triclinic C9H10O4 in P1 | r2SCAN+rVV10 shifted to the HSE06 gap | direct optical absorption onset E_onset at 1 μm⁻¹ 4.40 eV | calculated blueshift of the absorption onset from the bandgap 0.38 eV | direct optical absorption onset E_onset at 10 μm⁻¹ 4.40 eV | direct contribution to the absorption coefficient at 589 nm 0.00 per μm | maximum theoretical PV efficiency for a 0.5-micrometer-thick absorber (direct absorption only) 0.0 %
trigonal FeZrSbO6 in P312 | r2SCAN+U shifted to the HSE06 gap | direct optical absorption onset E_onset at 1 μm⁻¹ 3.79 eV | calculated blueshift of the absorption onset from the bandgap 0.21 eV | direct optical absorption onset E_onset at 10 μm⁻¹ 4.34 eV | direct contribution to the absorption coefficient at 589 nm 0.00 per μm | maximum theoretical PV efficiency for a 0.5-micrometer-thick absorber (direct absorption only) 0.5 %